DFT results

When Sc₂NbCo₂ (Immm, no. 71) is calculated with r²SCAN (remark: the magnetic order is undecided), the net spin moment is 0.00 μB/atom.
We ran Boltzmann equation in r2SCAN on LiTaO₂ (P6₃/mmc, no. 194) (temperature: 300) and found that its r2SCAN direction-averaged lattice thermal conductivity κL at room temperature is 26.7 W m⁻¹ K⁻¹, its lattice thermal conductivity along the least conductive direction at room temperature (BTE, r2SCAN) is 8.07 W m⁻¹ K⁻¹, its highest-to-lowest directional ratio of lattice thermal conductivity κl at room temperature obtained by solving the BTE with r2SCAN force constants is 4.45, its average phonon linewidth-to-frequency ratio at room temperature from the Boltzmann transport equation with r2SCAN is 1.60 % and its coherence fraction κC/(κP + κC) at room temperature from r2SCAN BTE calculations is 0.00 %.
We ran HSE on hexagonal zinc sulphide (temperature: 300) and found that its maximum directional lattice thermal conductivity κ_lat at room temperature (BTE with HSE06 force constants) is 36.61 W m⁻¹ K⁻¹, its average isotopically pure lattice thermal conductivity at room temperature (BTE, HSE06) is 39.05 W m⁻¹ K⁻¹, its 4ph share of the total scattering rate of heat-carrying phonons at room temperature (HSE06 phonon BTE) is 19.8 %, its HSE06 BTE mean free path Λ50 at 50% thermal conductivity accumulation at room temperature is 363.4 nm, its HSE06 lattice thermal conductivity in the a direction at room temperature from the phonon BTE is 35.35 W m⁻¹ K⁻¹ and its lattice thermal conductivity along the b axis at room temperature from the Boltzmann transport equation with HSE06 is 35.35 W m⁻¹ K⁻¹. In experiments on ZnS (wurtzite, P63mc), the thermal conductivity is 27 W/(m K) (in the basal plane).
When TiPd₃ (I4/mmm, no. 139) is calculated with GGA-PBEsol, the shear elastic modulus is 79 GPa and the elastic modulus is 209 GPa.